Computed values

Sc2CuGa3(11-20) surface (#156), film thickness 10.5 Å
functional: DFT (r2SCAN)
work function: 4.26 eV

Ni3CuAl2(110) surface (#123), film thickness 8.2 Å
functional: DFT (r2SCAN)
work function: 4.81 eV

SrTaIr (P4/nmm), (100) surface, 11.3 Å film
functional: vdW-DF2
work function: 2.69 eV

Hf6GaP2(10-10) surface (#189), film thickness 18.5 Å
functional: SOGGA
work function: 3.72 eV

Mo2RuNi(100) surface (#139), film thickness 5.7 Å
functional: HISS
work function: 4.33 eV

YbAl2Ge2, (0001) film, about 14 Å thick, with In for the outermost Al
functional: hybrid DFT (HSE06)
work function: 3.54 eV

SrScAs(101) surface (#129), film thickness 11.6 Å
functional: DFT (r2SCAN)
work function: 3.42 eV

Y7Pt2Se2 (Imm2), (010) surface, 7.5 Å film
functional: HSE12
work function: 3.55 eV

La2RhAl4Ge2(100) surface (#139), film thickness 4.3 Å
functional: hybrid DFT (HSE06)
work function: 3.59 eV

Heusler HfNi2Ga(110) surface, film thickness 4.2 Å
functional: DFT-PBEsol
work function: 4.04 eV

Fe4Pt2Pd2Ni, (100)-oriented slab, approximately 11 Å thick, indexed in the ordered unit cell, with Mn on the outermost Pd sites
functional: DFT-PBEsol
work function: 4.22 eV

Y4Al2O(100) surface (#139), film thickness 11.4 Å
functional: DFT-PBEsol
work function: 3.05 eV

MgCu2Zn4(101) surface (#139), film thickness 7.7 Å
functional: hybrid DFT (HSE06)
work function: 4.32 eV

V3C(100) surface (#62), film thickness 8.2 Å
functional: DFT-PBEsol
work function: 3.72 eV

Ca3Ni2Ga3(010) surface (#12), film thickness 10.2 Å
functional: hybrid DFT (HSE06)
work function: 3.48 eV

TiPdAu(110) surface (#107), film thickness 9.4 Å
functional: MVS
work function: 4.56 eV